First-principles data

Q: What does ωB97M-V/C-PCM//B3LYP-D4 give for Si-N bond breaking by H2O (H2SO4-assisted, aqueous, Si3N4 cluster model Si(OH)3-NH2) (reactants plus 3 explicit H2O, preformed etchant complex conc. 1 M, associative mechanism) (remark: this method missed its lab check)?
A: The G(reactant complex) − G(separated reactants) at 25 °C is -16.4 kJ/mol, the G(TS1) − G(separated reactants) for Si–O formation at 25 °C is -20.9 kJ/mol, the ΔG of the first intermediate (adduct) vs. separated reactants at 25 °C is -37.3 kJ/mol, the ΔG of TS2 vs. separated reactants (H transfer, 25 °C) is -14.2 kJ/mol, the second-intermediate free energy referenced to the free reactants (adduct, 25 °C) is -24.8 kJ/mol and the ΔG(TS3, Si–N cleavage + H transfer) vs. separated reactants at 25 °C is -13.4 kJ/mol.

Q: What does RPBE//rev-vdW-DF2 give for cyclo[C(CHCH3)CCCHCH]* ⟶ cyclo[C(CHCH2)CCCHCH]* + H* on NiSi2(111) with Si termination (remark: not checked against measurements)?
A: The reaction energy relative to isolated adsorbed species, without coadsorbate interactions is 0.41 eV.

Q: What does LC-ωPBE-D3(BJ)/SMD//B3LYP-D4 with no outer waters give for the aqueous conversion of [WO2(H2PO4)(OH)(H2O)2] (distorted octahedral, singlet, ligand bound by 1 phosphoryl O, protonated at phosphoryl O ×2) to [WO2(H3PO4)(OH)2(H2O)] (octahedral, singlet, ligand bound by 1 phosphoryl O, protonated at phosphoryl O ×3) (balanced by liquid water; ligand, in any protonation state: phosphate) (remark: not checked against measurements)?
A: The standard-state Gibbs free energy change (25 °C) is 7.5 kJ/mol.

Q: What does rev-vdW-DF2//r2SCAN+rVV10 give for the etch step (*Ge)2GeF2 → the surface without it + GeF2(g) (GeF2 leaving; once the site has reacted with 1 F2) on Si0.5Ge0.5(100)-(2×1), with one F on each dimer atom (surface unit cell of 1.22 nm²) (remark: not checked against measurements; one random arrangement of the alloy)?
A: The reaction energy excluding product desorption is 0.71 eV.

Task: estimate the DFT-HSE06 result for a peroxide O-O dimer (self-trapped holes, defect charge +2) in amorphous In-Ga-O (3:1 In:Ga) (in the few-Å vicinity of a VBM O atom, initially threefold coordinated (Ga 1.90 Å, In 2.13 Å, In 2.18 Å)) (remark: a learned potential made the glass; not checked against measurements, and a related check on crystals missed; a single hole may be bound too weakly; one site in one model; includes a lasting rearrangement of the glass).
Answer: E_CBM - E(2+/+) 0.79 eV and E(2+/+) - E_VBM 1.50 eV

Q: What does RPBE give for C at the Rh(111)/α-quartz SiO2(0001) coincidence interface with O-terminated SiO2 (one impurity atom per 0.81 nm², near-coincidence match of 13:4 surface cells, in-plane rotation 13.9°, misfit accommodated by straining SiO2 -1.5% and -1.5%) (remark: not checked against measurements; an idealized interface, with no sites tried inside the SiO2)?
A: The segregation energy at the most stable site, relative to an interstitial site in bulk Rh (negative = favorable segregation) is -0.88 eV.

Q: What does DFT-PBEsol give for one adsorbed Ir atom at an A-type step (square microfacet) of Ir(111) with an alternating Ir–Mn step edge (remark: the same calculation in r2SCAN+rVV10 missed its lab check on barriers; the adatom is metastable, as it's lower once it enters or rearranges the surface; the added element's arrangement is assumed)?
A: The migration barrier on the upper terrace, by hopping is 0.444 eV, the Ed for hopping along the lower side of the step edge is 1.447 eV, the step-descent barrier by hopping, from the upper step edge is 0.855 eV, the step-edge (Ehrlich–Schwoebel) barrier for interlayer hopping, descent saddle minus terrace saddle is 0.036 eV, the Ea for step descent by exchange (initial state at the upper step edge) is 0.098 eV and the ES barrier for descent by exchange, E_saddle(step) − E_saddle(terrace) is -0.720 eV.

Task: estimate the ωB97M-V//r2SCAN+rVV10 result for the reaction hexyne → C6H10* (in which the surface's Si-Si bond parts; hexyne = 3-hexyne) on Si(100)-(2×1), with one H on each dimer atom (1.18 nm² cell) (remark: not checked against measurements).
Answer: reaction energy from the separated reactants to the adsorbed products -1.94 eV

Task: estimate the DFT-HSE06 result for O_i point defect near the interface of a-HfO2 on a-InGaZn4O7 (1.2 Å inside a-HfO2 from interface 1, coordinated by 2 O (q = +2) or by 2 Hf and 1 Zn (q = -2)) (remark: one site in one model; a metastable level; the glass itself may hold the carrier; the defect moves or rebonds away from this site; this method missed its lab check; includes rebonding).
Answer: charge transition level above the a-InGaZn4O7 VBM for +1 → 0, at the fixed geometry of the initial charge state 2.68 eV, lattice relaxation energy following the vertical +1 → 0 transition 2.28 eV and configuration-coordinate difference ΔQ between the +1 and 0 charge states 18.8 amu^½ Å

Task: estimate the optB88-vdW//rev-vdW-DF2 result for the reaction SiH3OC(CH3)(CHC(CH3)(O))* → acac* + SiH3* on Sc/Si-terminated ScSi(010) (axes c < a < b) (acac: acetylacetonate) (remark: not checked against measurements; the program warned about an electronic state; a lower, chelated state may have been missed).
Answer: reaction energy relative to isolated adsorbed species, without coadsorbate interactions -0.53 eV

Q: What does r2SCAN+rVV10 give for a surface W atom (bonded to 10 W, and to Cl and Hf of the adsorbate; 0.1 Å above the adsorbate-free surface's top heavy atom; one of 3 alike) beside the adsorbed product of the step HfCl4 → HfCl3* + Cl* on bare (110)-oriented tungsten surface (adsorbed at an areal density of 0.88/nm²) (remark: the product may have lower forms)?
A: The shortest W–W bond length is 2.71 Å, the largest bond length d(W–W) is 3.25 Å, the bond length between surface W and adsorbate Cl is 2.59 Å and the bond length between surface W and adsorbate Hf is 3.08 Å.

Q: What does transition-state theory on ωB97M-V//r2SCAN+rVV10 give for dicarbonyl(methylcyclopentadienyl)(nitrosyl)molybdenum adsorbed on a full inhibitor layer of bis(dimethylamino)dimethylsilane (bound by SiMe2(NMe2)2 + H* → SiC4H12N* + C2H7N; 1.8 per nm²), less one molecule per cell, on amorphous Al2O3 with 7.2 OH per nm² (1.11 nm² cell) (remark: not checked against measurements; one patch of a glass that a learned potential made; the slab has a lower form; with estimated vibrations)?
A: The Arrhenius parameter Ea of molecular desorption at 250 °C is 1.21 eV, the log10[k_des,mol (s⁻¹)] at 150 °C is 4.8, the log10[k_des,mol (s⁻¹)] at 250 °C is 7.6 and the log10[k_des,mol (s⁻¹)] at 350 °C is 9.4.

Q: What does harmonic transition-state theory on optB88-vdW//rev-vdW-DF2 give for the reaction Ta(NH3)Cp(CO)* → Ta(NH2)Cp(CO)* + H* on N-terminated ε-TaN(10-11) (remark: the same calculation in rev-vdW-DF2 missed its lab check on barriers; the barrier may be far too high, as the path may not begin at the reactant's lowest pose)?
A: The log10 kf(200 °C) in s⁻¹ is 5.7, the log10 kf(300 °C) in s⁻¹ is 7.1, the log10 kf(400 °C) in s⁻¹ is 8.1 and the log10 of the reverse rate constant in s⁻¹ at 300 °C, per site at unit coverages is -7.3.

Q: What does B2GP-PLYP-D3(BJ)//ωB97X-D3(BJ) give for the gas-phase dissociative ionization e⁻ + HfCl(NMe2)3 → Hf(NMe2)3⁺ + Cl + 2 e⁻ (remark: not checked against measurements)?
A: The 0 K thermochemical limit for the reaction is 10.89 eV.

Task: estimate the r2SCAN+rVV10 result for 4-atom Sn cluster on the Cu(100) surface (minimum-energy piled-up or vertical arrangement).
Answer: shortest Sn-Sn distance in the cluster 2.91 Å, distance to the nearest surface Cu atom 2.48 Å, qB(cluster) 0.50 e, Σm_Hirshfeld over the cluster atoms (spin only) 0.0 μB and adhesion energy from a single-point free-cluster reference at the supported geometry (positive if bound) 7.54 eV

Task: estimate the ωB97M-V//ωB97X-D3(BJ) result for the gas-phase dissociative ionization e⁻ + EtOH → CH2CH2OH + H⁺ + 2 e⁻ (parent molecule: ethanol).
Answer: 0 K thermochemical limit for the reaction 17.76 eV

Q: What does r2SCAN+rVV10 give for MoO2Cl2 adsorbed on a full inhibitor layer of acetic acid (bound by AcOH + OH* → C2H3O2* + H2O; 4.5 per nm²) on hydroxylated monoclinic ZrO2(-111), with 4.5 bridging OH per nm² (1.33 nm² cell)?
A: The d(O_ads–Zr_surf), shortest is 2.34 Å, the d(Cl_ads–Zr_surf), shortest is 2.65 Å, the d(Mo_ads–O_surf), shortest is 1.94 Å, the precursor Mo height above the top non-hydrogen atom of the undisturbed layer is -1.3 Å and the Q_Bader(adsorbate) is -0.27 e.

Task: estimate the DFT-HSE06 result for the vacancy–Ge complex (V_C–Ge_Si) in 4H-carborundum (4H polytype, charge +1, spin 1/2, on the hexagonal site of Si and the quasi-cubic site of C, about Cs symmetry, nucleus: C with 3 Si at 1.87 to 1.88 Å and 1 Ge at 1.95 Å, 3.75 Å from the atom with the most spin, mean of 2 alike).
Answer: ¹³C Fermi contact term a 23.1 MHz, b(¹³C) (where A∥ = a + 2b) 4.01 MHz, Voronoi spin population of the atom 0.042 electrons, Ns↑ − Ns↓ in the atom's PAW sphere 0.004 electrons and p contribution to the site's PAW-sphere spin magnetisation 0.021 electrons

Task: estimate the ωB97M-V//ωB97X-D3(BJ) result for the process e⁻ + TiF(OH) → TiF⁻ + OH (DEA, gas phase) (remark: not checked against measurements).
Answer: 0 K thermochemical limit for the reaction 4.23 eV

Q: What does B2GP-PLYP-D3(BJ)//ωB97X-D3(BJ) give for the gas-phase dissociative electron attachment e⁻ + SbEt → Sb⁻ + C2H5 (remark: not checked against measurements)?
A: The 0 K thermochemical limit for the reaction is 0.92 eV.

Q: What does transition-state theory on rev-vdW-DF2//r2SCAN+rVV10 give for the reaction O-H* + TiCl4 → O-TiCl3* + HCl on Cu2O(100) with 5.6×10¹⁴ cm⁻² bridging OH (copper native oxide model) (10 Pa gas pressure, 1.43 nm² cell) (remark: this method missed its lab check on sticking probabilities; other bonds change too; with estimated vibrations)?
A: The log10 of the rate constant of the reverse reaction in s⁻¹ at 250 °C is 5.2.

Q: What does LC-ωPBE-D3(BJ)/SMD//B3LYP-D4 give for OH⁻-induced splitting of Sn(OH)3-OSn(OH)3 (SnO2 model cluster) at its Sn–O bond under aqueous conditions (no further explicit waters, etchant at 1 mol/L, hydrolysis) (remark: this method missed its lab check; includes the metal's uptake of water; the metal may hold too few waters; with so few waters the separated reactants lie too high, so the etchant seems too reactive; forms with a further bridge, which can be much lower, were left out)?
A: The G(reactant complex) − G(separated reactants) at 25 °C is -118.6 kJ/mol, the Gibbs energy of the activated complex for tin–oxygen bond rupture minus that of the isolated reactants at 25 °C is -17.5 kJ/mol and the ΔG of the product complex vs. separated reactants (25 °C) is -32.7 kJ/mol.

Task: estimate the RPBE//rev-vdW-DF2 result for atomic I adsorbed on Si-terminated TaSi2(10-12) precovered with 6.5 I per nm² (1.53 nm² surface supercell) (remark: the same calculation in rev-vdW-DF2 missed its lab check on clean surfaces; the search may have missed a lower arrangement of the layer).
Answer: adsorbate binding energy (negative = attractive) -0.25 eV

Q: What does HSE06 on r2SCAN geometries give for an O atom (bonded to 4 Zn; 2.93 Å from the defect) at an O vacancy holding one H (charge -1; as H on metal; the missing O was bonded to 1 In and 2 Zn; nearest metals Zn at 1.9 Å, Zn at 1.9 Å, In at 2.5 Å, Zn at 3.0 Å and Ga at 3.1 Å) in non-crystalline In–Ga–Zn oxide with [In]:[Ga]:[Zn] = 1:1:4 (remark: such values missed their lab check; a learned potential made the glass; metals trap two of the electrons, and in HSE06 such forms are almost never as stable as charge +1; includes a lasting rearrangement of the glass)?
A: The C_Q(¹⁷O) is -1.82 MHz.

Q: What does r2SCAN on r2SCAN+rVV10 geometries give for the reaction Si-N + NH3 → Si-NH2 + H-N of one molecule with one Si-N bond in amorphous SiOCN network in which 11% of the atoms are hydrogen (simulation cell Si40O40N18C10H14) (one site selected as typical, initial bond length 1.77 Å, attacked Si linked to 1 O and 3 N, leaving-group N to 3 Si at 119° and 122° to the bond being broken) (remark: the same calculation in r2SCAN+rVV10 missed its lab check on reaction energies; the glass is a bond-switching model)?
A: The reaction energy relative to the gas-phase molecule and the pristine glass (negative = exothermic) is 1.50 eV.

Task: estimate the ωB97M-V/C-PCM//B3LYP-D4 result for hydrolysis of the Si–N bond in the silicon nitride cluster model Si(NH2)2F-NHSiH3 by water in aqueous solution (+6 explicit H2O, pure H2O, associative) (remark: this method missed its lab check).
Answer: ΔG(INT4) vs. separated reactants (adduct, 25 °C) 23.4 kJ/mol, relative free energy ΔG of the adduct IM5 at 25 °C (separated reactants taken as zero) 16.4 kJ/mol, free-energy change at 25 °C on going from the separated reactants to the sixth transition state (cleavage of the Si-N bond) 20.7 kJ/mol and ΔG of the product complex vs. separated reactants (25 °C) -30.8 kJ/mol

Task: estimate the r2SCAN+rVV10//rev-vdW-DF2 result for NH adlayer on the Ru/Si-terminated RuSi(110) surface (CsCl structure) (0.97 nm² surface supercell) (remark: not checked against measurements; the surface itself rearranges; lies above a mixture of thinner and denser layers in rev-vdW-DF2).
Answer: average formation energy per adsorbate with respect to NH3 and H2 gases, 9.3 adsorbates/nm² -0.02 eV and average formation energy per adsorbate with respect to NH3 and H2 gases, 13.4 adsorbates/nm² 0.13 eV

Q: What does DFT-r2SCAN give for an O atom (bonded to 4 In; to 3 In without the defect; 3.77 Å from the defect) at interstitial H (charge -1; as a hydroxyl; nearest metals In at 2.5 Å, In at 2.6 Å, In at 2.6 Å, In at 2.7 Å and In at 3.0 Å) in amorphous In-Zn oxide (In:Zn = 5:1) (remark: not checked against measurements; a learned potential made the glass; it may ionize in a larger cell; metals trap two of the electrons, and in HSE06 such forms are almost never as stable as charge +1; includes a lasting rearrangement of the glass; without the cell's charged background, about 0.2 eV higher per unit of positive charge; with the core hole its sign may differ)?
A: The initial-state O 1s core-level binding energy shift relative to the O average in the defect-free film is 0.16 eV and the initial-state O 1s core-level shift (CLS) from the same atom's binding energy in the pristine structure is 0.48 eV.

Task: estimate the r2SCAN+rVV10 result for a trimethylindium molecule adsorbed on the bare (100) surface of MgO (molecular adsorbate, areal density 0.71 nm⁻²).
Answer: shortest bond length between an In atom of the adsorbate and an O atom of the surface 2.30 Å and largest change in In-C bond length on adsorption 0.033 Å

Task: estimate the DFT-r2SCAN result for an O atom (bonded to 1 In, 1 Ga and 2 Zn at 1.90 to 2.17 Å) (the lower in coupling of 2 such) in a-InGaZnO4 (non-defective cell, melt-quench realization 5) (remark: such values missed their lab check; a learned potential made the glass).
Answer: C_Q(¹⁷O) -2.93 MHz and electric-field-gradient (EFG) asymmetry η 0.56

Q: What does optB88-vdW//rev-vdW-DF2 give for HI adsorbed on the (110) facet of Mo3Si with Si as the terminating layer (remark: the same calculation in rev-vdW-DF2 missed its lab check on binding energies; some starts fell apart, so it may be short-lived)?
A: The adsorption Gibbs free energy ΔG_ads(T, p) at T = 200 °C and p = 10 Pa, harmonic approximation is 0.53 eV, the adsorption Gibbs free energy ΔG_ads(T, p) at T = 300 °C and p = 10 Pa, harmonic approximation is 0.75 eV and the adsorption Gibbs free energy ΔG_ads(T, p) at T = 400 °C and p = 10 Pa, harmonic approximation is 0.96 eV.

Task: estimate the DFT-PBEsol result for yuanjiangite (SnAu).
Answer: unit-cell edge length a 4.333 Å and lattice parameter c 5.552 Å
In experiments on it, a = 4.322, c = 5.523 Å (NiAs type, 298 K).